Calculated properties

py-sc-fermi, on r²SCAN's energies and band edges gives tetragonal BeGeAs2 in I-42d, tetragonal (put: donor, on: anion, density: saturated, kelvin: 300, level: r2scan) a base-10 logarithm of the donor concentration in solid solution (atoms/cm³) of 16.3.